DFT results

DFT-r2SCAN predicts that Cl_O in low-density a-InGaZnO4 (4.75 g/cm³) (nearest neighbors of the original O atom: Ga (1.88 Å), Zn (2.01 Å), In (2.26 Å), In (2.45 Å)) (remark: a learned potential made the glass; not checked against measurements; one site in one model) has a Fermi level, counted upwards from the conduction band minimum, at which the ion takes two electrons and parts into a neutral O vacancy and a distant ion (charge +1) of 0.03 eV.